PBEsol run on AuZn2 in Fm-3m finished: volume per atom = 17.9 A^3/atom